| compound | case | functional | remark | isotropic hyperfine parameter a for ²⁷Al [MHz] | b(²⁷Al) = (A∥ − A_iso)/2 [MHz] |
|---|---|---|---|---|---|
| wurtzite aluminum nitride | defect pair of Zr incorporated on the Al sublattice and Ge incorporated on the Al sublattice (Zr_Al–Ge_Al), charge +1, spin 1/2, about Cs symmetry, nucleus: Al with 4 N at 1.87 to 1.92 Å, 2.94 Å from the atom with the most spin, mean of 2 alike | PBEsol on HSE06 geometries | this charge is never the stable one; the isotropic part lacks core polarization | 10.8 | -0.49 |
| sapphire (aluminum oxide) | defect pair of Zr incorporated on the Al sublattice and Mg incorporated on the Al sublattice (Zr_Al–Mg_Al), charge -1, spin 1/2, about C1 symmetry, nucleus: Al with 6 O at 1.80 to 2.00 Å, 3.27 Å from the atom with the most spin | PBEsol on HSE06 geometries | the isotropic part lacks core polarization | 17.3 | 0.78 |